Compound	Space group	Case	Method	Remark	Result
zinc-blende GeSi	F-43m	Ru on Ge's site	G₀W₀@r²SCAN + r²SCAN relaxation energies	less sure for a partly filled d or f shell; not converged with the cell's size; not checked against measurements	transition level above valence band (0/-1) 1.03 eV
aqueous-phase F⁻ attack that cleaves the Si–N bond of the SiN_x model cluster Si(NHSiH3)2(NH2)-NH2	-	3 additional explicit water molecules, 1 M etchant, associative mechanism	PBE0-D3(BJ)/SMD//B3LYP-D4	this method missed its lab check	Gibbs energy of the reactant complex relative to the separated reactants (25 °C) 20.0 kJ/mol; Gibbs energy of the first transition state relative to the separated reactants (Si-F forms, 25 °C) 58.5 kJ/mol; Gibbs energy of the first intermediate relative to the separated reactants (adduct, 25 °C) 47.8 kJ/mol; Gibbs energy of the second intermediate relative to the separated reactants (adduct, 25 °C) 32.9 kJ/mol; Gibbs energy of the third transition state relative to the separated reactants (Si-N breaks, 25 °C) 60.7 kJ/mol; Gibbs energy of the product complex relative to the separated reactants (25 °C) 2.4 kJ/mol
polar orthorhombic (Pca21) HfO2	-	coherent (nucleation-free) switching via the tetragonal phase, (001) film, 0% biaxial strain	r²SCAN+rVV10	-	volume per cation site (at the transition state) 33.17 Å³; calculated band gap (at the transition state) 5.30 eV
Σ67 (337)[1-10] symmetrical tilt boundary in face-centered cubic silver	-	-	r2SCAN	a lower structure may exist; may depend on the cell's size	radius of the largest interstitial hole, to the nearest nucleus 2.21 Å
gas-phase reaction MoOF2 → MoF2 + O	-	-	RPBE//PBE0-D3(BJ)	not checked against measurements	reaction enthalpy at 298 K 684.6 kJ/mol
rock salt ZnO with Ti on 2.08% of the cation sites and compensating vacancies on 2.08% of the cation sites	-	stress-free, one quasi-random Zn46TiO48 cell	r2SCAN	not checked against measurements	lattice constant a 4.267 Å
O at 3.5 atoms per nm² sandwiched between hcp Ru(10-10) leads	-	layers listed bottom to top, close-packed directions aligned	r²SCAN + Landauer transport	this method missed its lab check on sharp joins of pure metals; an idealized interface	specific resistance 0.358 fΩ m²; mean electron reflection probability 33.6 %; Landauer conductance per area 0.9387 ×10¹⁵ S/m²
V_O defect in the interface region of a-ZrO2 on a-SiO2	-	0.3 Å into the amorphous ZrO2 from interface 1, total charge 0, reaction: the O vacancy + H2 → 2 H on its cations	r²SCAN+rVV10 + transition-state theory with a kT/h prefactor	one path at one site in one model; the H2 is bound to the site; may include a change elsewhere in the stack; not checked against measurements	log10 of the zero-point-corrected reverse rate per second (at 125 °C) -2.5; log10 of the zero-point-corrected reverse rate per second (at 400 °C) 4.0